Calculations on a Ga atom (bonded to 5 O at 1.82 to 2.04 Å) in amorphous InGaZnO4 (no defects, quench #5) with DFT (r2SCAN) (remark: such values missed their lab check; a learned potential made the glass; the sign means little, as η is near 1) yield a NQCC C_Q for Ga-71 of -8.8 MHz and an electric-field-gradient (EFG) asymmetry η of 0.99.
With DFT (r2SCAN), we obtain for a Ga atom (bonded to 4 O; 3.21 Å from the defect) at an O vacancy holding one H (charge -1; as H on metal; the missing O was bonded to 3 Ga; nearest metals Ga at 1.6 Å, Ga at 1.9 Å, Ga at 2.4 Å, Ga at 3.2 Å and Ga at 3.5 Å) in amorphous Ga2O3 (remark: such values missed their lab check; a learned potential made the glass; metals trap two of the electrons, and in HSE06 such forms are almost never as stable as charge +1) a NQCC C_Q for Ga-71 of 10.5 MHz and an electric-field-gradient (EFG) asymmetry η of 0.71.
With DFT (r2SCAN), we obtain for a Ga atom (bonded to 4 O; 3.39 Å from the defect) at interstitial H (charge -1; as H on metal; nearest metals Ga at 1.5 Å, Ga at 2.8 Å, Ga at 3.1 Å, Ga at 3.3 Å and In at 3.4 Å) in amorphous In-Ga mixed oxide with a molar In-to-Ga ratio of 1:5 (remark: such values missed their lab check; a learned potential made the glass; usually not the lowest form at this charge) a NQCC C_Q for Ga-71 of 4.5 MHz and an electric-field-gradient (EFG) asymmetry η of 0.88.
With LAK on r²SCAN geometries, we obtain for a Ga atom (bonded to 4 O; 3.54 Å from the defect) at an O vacancy holding one H (charge -1; as H on metal; the missing O was bonded to 1 Ga and 3 Zn; nearest metals Ga at 1.7 Å, Zn at 2.0 Å, Zn at 2.7 Å, Zn at 3.1 Å and Zn at 3.2 Å) in a-In–Ga–Zn–O with cation ratio In:Ga:Zn = 1:3:6 (remark: such values missed their lab check; a learned potential made the glass; it may ionize in a larger cell; metals trap two of the electrons, and in HSE06 such forms are almost never as stable as charge +1) a NQCC C_Q for Ga-71 of 10.3 MHz.
Calculations on a Ga atom (bonded to 4 O; 3.25 Å from the defect) at an O vacancy holding one H (charge -1; as H on metal; the missing O was bonded to 1 Ga and 2 Zn; nearest metals Zn at 1.6 Å, Ga at 1.6 Å, Zn at 2.2 Å, Zn at 2.6 Å and In at 3.3 Å) in a-In–Ga–Zn–O with cation ratio In:Ga:Zn = 2:1:1 with LAK on r²SCAN geometries (remark: such values missed their lab check; a learned potential made the glass; the structure isn't a minimum in HSE06; it may ionize in a larger cell; metals trap two of the electrons, and in HSE06 such forms are almost never as stable as charge +1; the sign means little, as η is near 1) yield a NQCC C_Q for Ga-71 of 9.8 MHz.
Calculations on a Ga atom (bonded to 4 O; 3.69 Å from the defect) at an O vacancy holding two H (charge 0; as two H on metals; the missing O was bonded to 2 Ga and 1 Zn; nearest metals Ga at 1.7 Å, Zn at 1.9 Å, Ga at 2.9 Å, Zn at 3.4 Å and Zn at 3.6 Å) in amorphous Ga-Zn mixed oxide with a molar Ga-to-Zn ratio of 1:5 with DFT (r2SCAN) (remark: such values missed their lab check; a learned potential made the glass; includes a lasting rearrangement of the glass) yield a NQCC C_Q for Ga-71 of 20.7 MHz and an electric-field-gradient (EFG) asymmetry η of 0.61.
Calculations on a Ga atom (bonded to 4 O; 3.69 Å from the defect) at an O vacancy holding one H (charge -1; as H on metal; the missing O was bonded to 1 In, 1 Ga and 1 Zn; nearest metals Ga at 2.0 Å, In at 2.1 Å, Zn at 2.4 Å, In at 3.2 Å and Zn at 3.5 Å) in a-In–Ga–Zn–O with cation ratio In:Ga:Zn = 1:1:4 with HSE06 on r²SCAN geometries (remark: such values missed their lab check; a learned potential made the glass; it may ionize in a larger cell; metals trap two of the electrons, and in HSE06 such forms are almost never as stable as charge +1) yield a NQCC C_Q for Ga-71 of 11.5 MHz.